Computed values

1. indium monophosphide (InP) (space group F-43m, cubic), Ni_In substitutional defect in the In core of a 60° full dislocation, Burgers vector 1/2⟨110⟩, line along ⟨110⟩, glide plane (111), core structure: glide set, with a 5/7 ring and a single period, one defect per 16.7 Å of line: r²SCAN shortest interatomic distance from Ni in the bulk crystal (charge state -1) 2.32 Å, q_Löwdin(Ni), bulk, defect charge -1 0.86 e, Hirshfeld magnetic moment of Ni in the bulk in charge state -1 1.29 μ_B
2. tetragonal (P42/nmc) HfO2 with Sc on 6.25% of the cation sites and H on 3.12% of the anion sites, stress-free, one quasi-random Hf30Sc2O62H2 cell: HSE06 (remark: not checked against measurements) shortest cell edge in the pseudocubic setting 5.058 Å, intermediate pseudo-cubic cell parameter 5.061 Å, longest edge of the pseudocubic cell 5.184 Å
3. amorphous InGaZnO4 surface model (OH coverage = 6.9 nm⁻²), band of the Ga-O stretch of O bonded to Ga and Mo (mixed with the Mo-O stretch of O bonded to Ga and Mo; the higher in wavenumber of 2 such; one mode per cell) at the reacting site after the step O-H* + O-MoO2Cl* → (O)2MoO2* + HCl (earlier: MoO2Cl2 binds at O-H and loses Cl as HCl), 1.2 nm² cell: PBEsol (remark: one small patch, and a learned potential made the glass; the product may have lower forms) mean internuclear distance r of the bonds taking part in the stretch 1.825 Å
4. gas-phase formation of Ta(SiCl3)Br4 and SiBrCl3 from TaBr5 and Si2Cl6 by silylation: PBE0-D3(BJ)//ωB97X-D3(BJ) (remark: not checked against measurements; an atom bridges the metal and another atom in the product) ΔH_rxn at 298 K 32.7 kJ mol⁻¹
5. amorphous Ga2O3, Ga atom (bonded to 5 O; 3.36 Å from the defect) at an O vacancy with one H 2.6 Å away (charge -1; as H on metal; the missing O was bonded to 4 Ga; the metals nearest to the vacant site are Ga at 1.5 Å, Ga at 1.8 Å, Ga at 2.3 Å, Ga at 2.3 Å and Ga at 3.3 Å): r²SCAN (remark: not checked against measurements; a learned potential made the glass; metals trap two of the electrons; without the cell's charged background, about 0.2 eV higher per unit of positive charge; with the core hole its sign may differ) Ga 1s binding energy shift in the initial-state approximation, relative to the Ga mean in the pristine film -0.09 eV, initial-state ΔBE(Ga 1s) vs. the same atom without the defect -0.10 eV
6. gas-phase insertion MoCp2Cl2 + SiCl2 → Mo(SiCl3)Cp2Cl: ωB97M-V//ωB97X-D3(BJ) (remark: this method missed its lab check on activation energies; spin-contaminated) activation enthalpy at 298 K relative to the separated reactants on the singlet surface 9.0 kJ mol⁻¹
7. second intermediate of Si–Si bond scission in Si(SiH3)F2–SiH3 (Si cluster model) by aqueous HF2⁻, 6 further explicit waters, etchant at 1 mol/L, associative path; at this point: adduct: B3LYP-D4/C-PCM Si(central)–Si(leaving) bond length 2.426 Å
8. sinoite (disilicon dinitride oxide), Co(Si), net spin 6 μB at charge +1 and 5 μB at charge 0: DD-r²SCAN configuration coordinate displacement ΔQ for the +1/0 transition 2.07 amu^½ Å, maximum displacement of any atom between the q = +1 and q = 0 geometries 0.20 Å
9. interstitial H near the interface of amorphous SiO2 on β-Ga2O3(-201), 5.2 Å into the β-Ga2O3 from interface 2, bonded to 1 O at charge +1, bonded to 2 Ga at charge -1: HSE06 (remark: one site in one model; a metastable level; the H stays a proton, with its electrons on the stack's own atoms; this method missed its lab check) charge transition level (CTL) 0/-1 with the β-Ga2O3 VBM set to zero 3.21 eV, transition level below conduction band of β-Ga2O3 (0/-1) 0.98 eV, E_t − E_v (0/-1), a-SiO2 3.61 eV, E_CBM(a-SiO2) − ε(0/-1) 3.86 eV
10. H2* on Al-terminated Al3Ta(110) precovered with 17.2 Al*/nm², 1.4 nm² cell: optB88-vdW//rev-vdW-DF2 (remark: the same calculation in rev-vdW-DF2 missed its lab check on clean surfaces; a stray imaginary mode, so a lower structure may lie near) ΔE_ads (negative for stable adsorption) -0.06 eV, adsorption energy relative to that on the clean surface (positive = destabilized) 0.01 eV
11. bare wurtzite ZnO(10-10), surface Zn atom (bonded to 3 O, and to N of the adsorbate; 0.1 Å above the adsorbate-free surface's top heavy atom; one of 2 alike) beside the adsorbed product of the step ZrCp(NMe2)3 → Zr(C5H5)(NMe2)2* + NMe2*, coverage 0.75 per nm²: r²SCAN ΔSCF on r²SCAN+rVV10 geometries (remark: its lab check passed, but had no case like this; the product may have lower forms) Zn 2p3/2 binding energy shift relative to the substrate peak -0.18 eV, Zn 2p3/2 initial-state shift vs. the substrate line -0.07 eV, final-state component of the Zn 2p3/2 CLS (referenced to the substrate line) -0.11 eV
12. a shorted capacitor of wurtzite Al0.67Sc0.33N (0001) between Pt(111) electrodes, 8 cation planes thick, ordered alloy with zigzag chains of the rarer cation, fcc Pt strained to fit the film, abrupt single-domain model, with Mo in place of the metal of the electrode's first plane at its top interface, polarized toward the top interface: RPBE on r²SCAN+rVV10 geometries (remark: the same calculation in HSE06 missed its lab check; an electrode reconstructed) electron barrier height for polarization directed away from the interface 1.60 eV, n-type SBH (polarization into the interface) 1.32 eV, Schottky barrier for holes Φ_Bp (P away from the contact) 1.30 eV, Schottky barrier for holes Φ_Bp (P toward the contact) 1.57 eV
13. silicon vacancy (V_Si) in the vicinity of the Si(001)-HfSiO4 interface, 0.4 Å into the Si from interface 1, the upper (001) face of Si against HfSiO4, at a site bonded to 2 O + 2 Si: r²SCAN (remark: one site in one model; shallow levels aren't counted; includes a wider rearrangement of the stack) stable charge state throughout the Si band gap 0.00 e
14. ordered Hf0.5Zr0.5O2 (space group Pc, monoclinic), (Y(Zr) + Ga(Hf)) complex, polar orthorhombic phase, Hf and Zr in alternate (001) planes, charge -1, spin 1/2, about C1 symmetry, nucleus: Y with 8 O at 2.13 to 3.05 Å, part of the defect, 2.42 Å from the atom with the most spin: DD-PBE0 on HSE06 geometries (remark: this charge is never the stable one; the isotropic part lacks core polarization) isotropic part of the ⁸⁹Y hyperfine tensor 1.34 MHz, A_dip(⁸⁹Y) (A∥ = A_iso + 2A_dip) -0.50 MHz
15. low-cristobalite SiO2(101) carrying 4.9 single silanol (≡Si–OH) sites per nm², etch step (*O)3Si(CH3) + H2O(g) → (*O)2Si(CH3)(OH) + *OH (H2O breaking the Si-O back bond), 1.63 nm² cell: r²SCAN+rVV10 (remark: not checked against measurements) ΔE_ads prior to reaction (< 0 when bound) -0.72 eV
16. free-standing slab model of the anatase (I41/amd) TiO2 (110) surface containing 12 cation layers, with 3 H2O taken up on each face per 25 Å² cell: r²SCAN+rVV10 (remark: not checked against measurements; some molecules are loosely bound and turn easily; sensitive to the arrangement of H) mean Bader charge of the cations in cation layer 7 from the higher-vacuum-level face 2.36 e, mean Bader charge of the cations in cation layer 8 from the higher-vacuum-level face 2.36 e, mean Bader charge of the cations in cation layer 9 from the higher-vacuum-level face 2.36 e, mean Bader charge of the cations in cation layer 10 from the higher-vacuum-level face 2.36 e, mean Bader charge of the cations in cation layer 11 from the higher-vacuum-level face 2.34 e, mean Bader charge of the cations in cation layer 12 from the higher-vacuum-level face 2.35 e
17. a-In–Ga–Zn–O with cation ratio In:Ga:Zn = 3:2:1, In atom (bonded to 5 O at 2.06 to 2.20 Å) (the higher in coupling of 2 such), defect-free, quenched sample 8: LAK on r²SCAN geometries (remark: such values missed their lab check, which had only other elements; a learned potential made the glass) ¹¹⁵In NMR quadrupolar coupling parameter C_Q 279 MHz
18. reconstructed hydroxylated tetragonal SrTiO3(001), SrO-terminated, with OH bridging two Sr and lattice OH, after adsorbing 3.3 HCl per nm², 1.21 nm² cell: HSE06//r²SCAN+rVV10 (remark: a rebuilt layer, which a real surface needn't reach) valence band maximum of the slab's upper half relative to vacuum -7.06 eV, LUMO energy of the top half of the slab with respect to the vacuum level -3.33 eV
19. Si0.5Ge0.5(100)(2×1) with two Cl per dimer (one on each atom), etch step (*Si)2GeCl2 + HCl(g) → (*Si)GeCl3 + *SiH (HCl breaking the Ge-Si back bond; once the site has reacted with 1 HCl), at the Ge that starts bonded to Cl at 2.17, Cl at 2.19, Si at 2.41 and Si at 2.43 Å, whose 2.43 Å bond breaks, 1.22 nm² cell: r²SCAN+rVV10 (remark: includes the strain of a crowded layer; one random arrangement of the alloy) Ge-Cl distance at the transition state (a bond that the reaction forms) 2.51 Å, Si-H distance at the transition state (a bond that the reaction forms) 1.96 Å, scissile Cl–H bond length in the transition structure 1.43 Å, scissile Ge–Si bond length in the transition structure 3.22 Å, transition-state imaginary frequency ν‡ (lower limit) 465 cm-1
20. pristine (-111) facet of m-ZrO2, N atom (bonded to 2 C and Zr, and to Zr of the surface; one of 2 alike) of intact adsorbed Zr(NMe2)4, coverage 0.75 per nm²: r²SCAN ΔSCF on r²SCAN+rVV10 geometries (remark: its lab check passed, but had no case like this; at best metastable, as a reacted form is lower) N 1s core ionization energy (relative to the vacuum level of the surface with no adsorbate, calibrated using one experimental peak) 402.62 eV
21. reaction Si(CH3)3(OCH(CH2N(CH3)2)(CH3))* → dmap* + Si(CH3)3* on Ni(111), dmap: 1-dimethylamino-2-propoxide: RPBE//rev-vdW-DF2 (remark: the reactant is unbound in this method, so this means little) activation energy from the adsorbed reactant 2.19 eV
22. O vacancy near the interface of nitrided SiO2 on 4H-SiC(11-20), 0.6 Å into the amorphous SiO2 from interface 1, at a site bonded to 2 Si: HSE06 (remark: one site in one model; one charge is only metastable; the defect moves or rebonds away from this site; this method missed its lab check) E_t − E_v (0/-2), 4H-SiC 4.08 eV, 0/-2 ionization level below the CBM of 4H-SiC -0.94 eV, E_t − E_v (0/-2), a-SiO2 6.62 eV, E_CBM(a-SiO2) − ε(0/-2) 0.86 eV, E_t − E_v (-1/-2), 4H-SiC 3.36 eV, -1/-2 ionization level below the CBM of 4H-SiC -0.23 eV
23. the aqueous oxidation of the Si-Si bond of SiH2(SiH3)-SiH3 (a cluster model of silicon) by H2O2, 2 further explicit waters, etchant at 1 mol/L, multistep oxidation: r²SCAN-D4/SMD//B3LYP-D4 (remark: this method missed its lab check; the change with temperature is unreliable) base-10 logarithm of the per-bond Eyring rate in s⁻¹ at 80 °C and an etchant concentration of 1 mol L⁻¹ -5.8
24. clean Mo(110), band of the symmetric stretch of H bonded to Mo and Si (mixed with the antisymmetric stretch of H bonded to Mo and Si; 2 modes per cell) at the reacting site after the step SiH2Cl2 → SiH2Cl* + Cl*, 1.1 nm² cell: r²SCAN+rVV10 (remark: the product may have lower forms) contribution of the assigned motion to the band 71 %
25. IrF6 adsorbed on Ir(211) already carrying 11.0 F adatoms per square nanometre, 1.09 nm² cell: RPBE//rev-vdW-DF2 (remark: a rough estimate, and no saddle; the path's top lies elsewhere) energy required to push the molecule through the adsorbed layer, relative to the gas 0.66 eV
26. sapphire (aluminum(III) oxide), Pb(Al), charge 0, spin 1/2, about C3 symmetry, nucleus: Al with 6 O at 1.83 to 2.01 Å, 3.37 Å from the atom with the most spin, mean of 3 alike: r²SCAN on HSE06 geometries aluminum-27 nuclear quadrupole coupling eQV_zz/h -5.96 MHz, spin density integrated over the atom's Voronoi cell -0.001 electrons
27. Ga-Zn-O in the amorphous phase (Ga:Zn at. ratio 5:1), Ga atom (bonded to 4 O at 1.83 to 1.86 Å) (the higher in coupling of 2 such), defect-free, quenched sample 6: r²SCAN with semicore states (remark: such values missed their lab check; a learned potential made the glass) quadrupole interaction constant C_Q of the ⁷¹Ga nucleus 12.5 MHz
28. clean (010)-oriented NiSi surface (Pnma convention, b shorter than a and c), surface Si atom (bonded to 4 Ni, and to N of the adsorbate; level with the adsorbate-free surface's top heavy atom) beside intact adsorbed NMe3, coverage 0.89 per nm²: r²SCAN ΔSCF on r²SCAN+rVV10 geometries (remark: its lab check passed, but had no case like this; the thin slab distorts; the surface is metastable, as it has a lower form) E_B(Si 2p3/2) (E_F = 0, calibrated to one experimental line) 100.01 eV, Si 2p3/2 binding energy shift relative to the substrate peak 0.45 eV, Si 2p3/2 initial-state shift vs. the substrate line 0.42 eV, final-state component of the Si 2p3/2 CLS (referenced to the substrate line) 0.03 eV
29. platinum cobaltate (PtCoO2) (space group R-3m, rhombohedral), delafossite structure, in shear on (0001) along [0-110], other stresses relaxed: r²SCAN (remark: run without spin, though a magnetic state lies lower at the highest stress) relative volume change at 1.4% shear strain 0.0 %, relative volume change at 3.5% shear strain 0.0 %, relative volume change at 7% shear strain -0.1 %, relative volume change at 10.5% shear strain -0.3 %, relative volume change at 14% shear strain -0.5 %, relative volume change at 17.5% shear strain -0.8 %
30. second transition state (TS2) of Ge–Si bond oxidation by the HO2⁻ anion in water, GeH2F–SiH3 SiGe model cluster, 3 further explicit waters, etchant at 1 mol/L, multistep oxidation; at this point: Si-O forms and Ge-O breaks: ωB97M-V/SMD//B3LYP-D4 (remark: the vibrations don't confirm a saddle) Wiberg bond order (WBO) of the germanium–silicon bond to the leaving group 0.96, IAO charge on the central Ge atom 0.68 e, IAO partial charge of the leaving silicon atom 0.44 e
31. Co diffusion along the coincidence interface of Cu(111) with two sheets of graphene, matched at 12:13 surface cells, rotated by 16.1°, graphene strained by -1.5% and -1.5%: RPBE+D4 (remark: the same calculation in r2SCAN missed its lab check; an idealized interface) relative stability of substitutional Co (energy above the lowest-energy Co state there) 0.00 eV, ΔE(Co_Cu–V_Cu) vs. the lowest-energy Co configuration there 1.16 eV
32. isolated system of one neutral osmium atom and one neutral thallium atom, lowest electronic state found, relative to the separate atoms: scalar-relativistic LDA (remark: not checked against measurements; lacks spin-orbit coupling, which matters here) energy relative to the separated atoms at R = 1.2 Å 141.5 eV, energy relative to the separated atoms at R = 1.3 Å 91.52 eV, energy relative to the separated atoms at R = 1.4 Å 59.03 eV, energy relative to the separated atoms at R = 1.5 Å 37.83 eV, energy relative to the separated atoms at R = 1.6 Å 23.87 eV, energy relative to the separated atoms at R = 1.8 Å 8.296 eV